Computed values

The O<sub>i</sub>-Hf<sub>La</sub> associate in A-lanthanum oxide (charge +1, on the O site with 6 La at 2.73 Å, atom: Hf with 6 O at 2.06 to 2.24 Å, part of the defect) was studied in r2SCAN ΔSCF (remark: such values missed their lab check, which had only other elements; the frozen core may make Hf's shifts 10 to 20% too large), where its Hf 4f core-level binding energy shift relative to substitutional Hf on the La site in charge state +1 equals 0.08 eV, its initial-state term of ΔE<sub>B</sub>(Hf 4f) (reference: Hf on the La site, defect charge +1) equals 0.10 eV and its final-state contribution to the Hf 4f core-level shift relative to Hf on the La site in charge state +1 equals -0.02 eV.